Simulation summary

Q: What does DFT (PBEsol) give for Mn6RuPd [P-6m2] (+1.5% biaxial strain in the (0001) plane)?
A: The length of lattice vector a is 5.192 Å, the c-axis lattice parameter is 3.946 Å, the ρ is 9.681 g/cm³, the average nearest-neighbor distance ⟨d$_{NN}$⟩ is 2.419 Å, the shortest bond length from Ru to its first coordination sphere is 2.555 Å and the maximum first-shell Ru–neighbour separation r$_{max}$ is 2.600 Å.